According to HSE, monoclinic AlBi2O2F5 in C2/m, no. 12 has a calculated energy gap of 4.71 eV.
According to DD-r2SCANH with spin-orbit coupling, tetragonal BeBaF4 in I41/a, no. 88 has a calculated energy gap of 13.25 eV.
According to HSEsol, CaMg7Te16O40 in P222 has a calculated energy gap of 4.61 eV.
According to HSE, cubic NaCs2SbBr6 in Fm-3m, no. 225 has a calculated energy gap of 3.17 eV.
According to HSE, rock-salt LaAs has a calculated energy gap of 0.00 eV.
According to HSE, orthorhombic K2S2O7 in Imm2, no. 44 has a calculated energy gap of 6.94 eV.
At the DD-r2SCANH with spin-orbit coupling level, monoclinic ScLi4SbO6 in C2, no. 5 shows a calculated energy gap of 7.13 eV.
According to HSE06+D3, trigonal BePbF4 in P-3m1, no. 164 has a calculated energy gap of 6.30 eV.
According to HSE, orthorhombic Lu2Sr2S5 in Amm2, no. 38 has a calculated energy gap of 1.44 eV.
According to HSE, Cs2ZrF6 in Fm-3m has a calculated energy gap of 9.41 eV.
At the r2SCAN+rVV10 level, Li3GdBr6 in C2 shows a calculated energy gap of 3.41 eV.
According to r²SCAN, orthorhombic Mn4ZrP2 in Cmmm, no. 65 has a calculated energy gap of 0.00 eV.